Simulation summary

According to PBEsol, LaVO2N (P2_12_12_1) has a calculated density of 6.87 g/cm^3 and a D(EF) of 0.45 per eV per atom. According to r2SCAN, KC2N3 (Amm2) has a calculated density of 1.35 g/cm^3 and an E_coh of 5.17 eV atom⁻¹.